formula  space group  method  remark  energy of mixing from PbO2 and ZrO2 in the I41/amd structure [meV/atom]
O$_8$PbZr$_3$  #21  revTPSS  doubtful: it includes the strain energy of another functional's geometry  17.89